First-principles data

compound	symmetry	theory	computed direct band gap [eV]
AgSbF4	Pmn2_1	HSE06@PBE	4.362